DFT results

We ran HSE06 on a (0001) film of Al₂O₃ (aluminum oxide) (~9 Å thick, outermost Al replaced by Ga) and found that its ionization energy is 7.54 eV.
We ran PBEsol on a (112̄0) slab of hexagonal AlB₂ (aluminum diboride) [P6/mmm, no. 191] (7.5 Å thick) and found that its workfunction is 4.90 eV.